Computed values

When a neutral Bi atom on Si's site in biaxially strained H-covered Si(001)-(2×1), ε = −1.5% (in-plane supercell area 2.29 nm²) is calculated with HSE06-D3(BJ)//r2SCAN+rVV10 (remark: r2SCAN+rVV10 missed its lab check; its electronic state is in doubt; the dopant has lost some of that site's bonds), the segregation energy from the ninth atomic layer to the top atomic layer (negative if favourable) is -0.25 eV.
We ran rev-vdW-DF2//r2SCAN+rVV10 on a neutral Sn atom on Ge's site in adsorbate-free Ge(001)-(2×1) strained biaxially by −3.0% in the surface plane (in-plane supercell area 1.20 nm²) (remark: r2SCAN+rVV10 missed its lab check) and found that its segregation energy from the ninth atomic layer to the top atomic layer (negative if favourable) is -0.62 eV, its segregation energy from the ninth atomic layer to the second atomic layer (negative if favourable) is -0.30 eV, its segregation energy from the ninth atomic layer to the third atomic layer (between the dimer rows) (negative if favourable) is -0.22 eV, its segregation energy from the ninth atomic layer to the fourth atomic layer (between the dimer rows) (negative if favourable) is -0.10 eV and its segregation energy from the ninth atomic layer to the sixth atomic layer (negative if favourable) is -0.07 eV.
When a neutral Te atom on Ge's site in Cl-covered Ge(001)-2×1 (1.28 nm² cell) is calculated with HSE06-D3(BJ)//r2SCAN+rVV10 (remark: r2SCAN+rVV10 missed its lab check; its electronic state is in doubt), the segregation energy from the ninth atomic layer to the top atomic layer (negative if favourable) is -1.90 eV, the segregation energy from the ninth atomic layer to the second atomic layer (negative if favourable) is -1.38 eV, the segregation energy from the ninth atomic layer to the third atomic layer (between the dimer rows) (negative if favourable) is -0.34 eV, the segregation energy from the ninth atomic layer to the fourth atomic layer (between the dimer rows) (negative if favourable) is -0.21 eV, the segregation energy from the ninth atomic layer to the fourth atomic layer (under a dimer row) (negative if favourable) is 0.02 eV and the segregation energy from the ninth atomic layer to the sixth atomic layer (negative if favourable) is -0.03 eV.
We ran HSE06-D3(BJ)//r2SCAN+rVV10 on a neutral N atom on Si's site in biaxially strained H-covered Si(001)-(2×1), ε = +3.0% (in-plane supercell area 2.51 nm²) (remark: r2SCAN+rVV10 missed its lab check; includes a rearrangement of the surface; its electronic state is in doubt) and found that its segregation energy from the ninth atomic layer to the top atomic layer (negative if favourable) is -0.93 eV.
When a neutral As atom on C's site in H-terminated diamond(001)-(2×1) (in-plane supercell area 1.01 nm²) is calculated with rev-vdW-DF2//r2SCAN+rVV10 (remark: r2SCAN+rVV10 missed its lab check; a carrier lies partly on the slab's underside; includes a rearrangement of the surface; its electronic state is in doubt; may include the trapping of the dopant's carrier), the segregation energy from the ninth atomic layer to the top atomic layer (negative if favourable) is -5.59 eV, the segregation energy from the ninth atomic layer to the second atomic layer (negative if favourable) is -4.22 eV and the segregation energy from the ninth atomic layer to the top atomic layer, with that site's H gone to the gas as ½ H2 (negative if favourable) is -7.78 eV.
We ran RPBE//r2SCAN+rVV10 on a neutral P atom on C's site in clean diamond(001)-2×1 (in-plane supercell area 1.01 nm²) (remark: r2SCAN+rVV10 missed its lab check; a carrier lies partly on the slab's underside; includes a rearrangement of the surface; its electronic state is in doubt; the reference's carrier lies at the surface, so it depends on that one's depth) and found that its segregation energy from the ninth atomic layer to the top atomic layer (negative if favourable) is -5.77 eV and its segregation energy from the ninth atomic layer to the third atomic layer (under a dimer row) (negative if favourable) is -1.55 eV.
When a neutral In atom on Si's site in strained H:Si(001)-2×1 (ε_∥ = −1.5%) (A_cell = 2.29 nm²) is calculated with r2SCAN+rVV10 (remark: this method missed its lab check), the segregation energy from the ninth atomic layer to the top atomic layer (negative if favourable) is -0.43 eV, the segregation energy from the ninth atomic layer to the second atomic layer (negative if favourable) is -0.21 eV, the segregation energy from the ninth atomic layer to the third atomic layer (between the dimer rows) (negative if favourable) is -0.41 eV, the segregation energy from the ninth atomic layer to the third atomic layer (under a dimer row) (negative if favourable) is 0.09 eV, the segregation energy from the ninth atomic layer to the fourth atomic layer (between the dimer rows) (negative if favourable) is -0.27 eV and the segregation energy from the ninth atomic layer to the fourth atomic layer (under a dimer row) (negative if favourable) is 0.26 eV.
When a neutral Pb atom on Si's site in biaxially strained H-covered Si(001)-(2×1), ε = −1.5% (in-plane supercell area 2.29 nm²) is calculated with RPBE//r2SCAN+rVV10 (remark: r2SCAN+rVV10 missed its lab check), the segregation energy from the ninth atomic layer to the top atomic layer (negative if favourable) is -0.26 eV, the segregation energy from the ninth atomic layer to the second atomic layer (negative if favourable) is -0.27 eV, the segregation energy from the ninth atomic layer to the third atomic layer (between the dimer rows) (negative if favourable) is -0.29 eV, the segregation energy from the ninth atomic layer to the third atomic layer (under a dimer row) (negative if favourable) is 0.02 eV, the segregation energy from the ninth atomic layer to the fourth atomic layer (between the dimer rows) (negative if favourable) is -0.25 eV and the segregation energy from the ninth atomic layer to the fourth atomic layer (under a dimer row) (negative if favourable) is 0.17 eV.
We ran r2SCAN+rVV10 on a neutral S atom on Si's site in biaxially strained H-covered Si(001)-(2×1), ε = +3.0% (in-plane supercell area 2.51 nm²) (remark: this method missed its lab check; may include the trapping of the dopant's carrier) and found that its segregation energy from the ninth atomic layer to the top atomic layer (negative if favourable) is 0.29 eV, its segregation energy from the ninth atomic layer to the third atomic layer (under a dimer row) (negative if favourable) is -0.32 eV, its segregation energy from the ninth atomic layer to the fourth atomic layer (under a dimer row) (negative if favourable) is -0.11 eV and its segregation energy from the ninth atomic layer to the top atomic layer, with that site's H gone to the gas as ½ H2 (negative if favourable) is -1.21 eV.